Computed values

C2Co3Cr3Ta6 [#44] by r2SCAN -> magnetic moment 0.36 μB/atom
N6YZr4 [#63], (001) slab by RPA, on RPBE's structures -> adsorption energy of CO in the random phase approximation -1.43 eV
thortveitite-type cadmium pyrovanadate, (110) slab, sites: 1 by the study of adsorption in the RPA (on RPBE's orbitals and r2SCAN's structures) -> RPA adsorption energy of H 0.20 eV
Ag3GeTe4 [#121], (213) slab by r2SCAN+rVV10 -> surface energy σ 0.47 J m-2